IrK4O5 (I4, #79) by DFT (r2SCAN) => computed band gap 1.15 eV
Pd3Cs2Te4 (Fmmm, #69) by r2SCAN+rVV10 => crystallographic density Dx 6.18 g/cm^3, decomposition energy (negative if stable) -35 meV/atom, cohesive energy (E_coh) 3.52 eV/atom
PdCdSb (F-43m), (331) surface by DFT (r2SCAN) => surface energy σ 0.79 J m-2
Sn2NaTe3 (C2/m, #12) by r2SCAN+rVV10 => modulus of rigidity (G) 17 GPa, elastic modulus 46 GPa
Ni5Rh6 (P-1) by DFT (r2SCAN) (remark: 77% if the elements aren't told apart) => fraction of the Wulff shape covered by the predominant {hkl} family 20 %
AlZn3Zr2(01-15) (R-3m, #166) by DFT (r2SCAN) => surface energy σ 1.74 J m-2
V12CaSr3O32 (C2/m, #12) by r2SCAN+U => crystallographic density Dx 3.55 g/cm^3, decomposition energy (negative if stable) 15 meV/atom
beta-TaON (P21/c), interstitial Zn by r2SCAN, against HSE06's band edges => donor ionisation energy (EC − ED) 0.24 eV, energy separation between the deepest defect level and the nearest band edge 0.25 eV
La2SbO (P4/nmm, #129) by DFT (r2SCAN) => ΔEf -2.33 eV/atom
Hf3AuCa24O32 (P4/mmm, #123) by DFT (r2SCAN) => modulus of rigidity (G) 71 GPa, elastic modulus 175 GPa
Fe5Ge2 (C2/m) by DFT (r2SCAN) => total magnetic moment per atom 1.87 Bohr magnetons per atom
AgGdTe2 (P-42_1m, #113) by r2SCAN+rVV10 => compression modulus 45 GPa